| compound | symmetry | theory | bulk modulus [GPa] |
|---|---|---|---|
| hexagonal Al-La-Zn compound Al<sub>2</sub>LaZn<sub>3</sub> | P6/mmm | PET-OMat-S (machine-learned potential) | 69 |
| cubic Ti-Au-Al compound TiAuAl | F-43m | LDA | 140 |